Computed values

YZrB4 (P6/mmm) | DFT-PBEsol | minimum eigenvalue of the electron-phonon resistivity tensor ρe-ph at room temperature 7.54 μΩ cm | maximum-to-minimum directional resistivity ratio 1.43 | ρ(300 K) for 8 nm × 8 nm wire 19.4 μΩ cm
IrAsTe (P2_13, No. 198) | DFT-r2SCAN | electronic part of the relative permittivity (εel) 17.07 | lowest optical phonon frequency 105 cm⁻¹ | ω_max(Γ) with LO–TO splitting 256 cm⁻¹ | maximum principal refractive index n_max 4.13 | mean Born effective charge Z* of iridium -4.49 e
YHfTaO6 (Pc) | DFT-HSE06 | theoretical direct gap Eg^dir 4.99 eV | theoretical fundamental gap including spin–orbit effects 4.96 eV | D_calc 8.35 g/cm^3 | energy above the lowest-energy combination of other phases 62 meV atom⁻¹
Th2Sb2AsS (Pmma) | r2SCAN+rVV10 | magnetic moment 0.00 μ_B/atom
Ho2ZnTiO6 (P21/c) | r2SCAN, of the electrons alone, at long wavelengths | index of refraction (n) 2.201 | birefringence δ 0.062
cadmium orthotellurate (Cd3TeO6) (P2_1/c, No. 14) | DFT-r2SCAN | volume 12.6 Å^3/atom
mercurous tungstate (Hg2WO4) (P2/c, No. 13) | DFT-r2SCAN | magnetic moment 0.00 μ_B/atom
BaI2 (R3m) | r2SCAN+rVV10 | magnetic moment 0.00 μ_B/atom
calcium metaplumbate (CaPbO3) (Pna2_1, No. 33), ISPIN = 1 | DFT-r2SCAN | D_calc 7.14 g/cm^3 | cohesive energy (E_coh) 4.63 eV atom⁻¹
ordered VGa0.5Al2.5 (P4/mmm, No. 123) | DFT-r2SCAN | magnetic moment 0.00 μ_B/atom
thallium pyrovanadate (Tl4V2O7) (P6_3mc, No. 186) | r2SCAN+rVV10 | E_form -1.80 eV atom⁻¹
MgRb4I6 (R-3c, No. 167) | DFT-r2SCAN | volume 45.0 Å^3/atom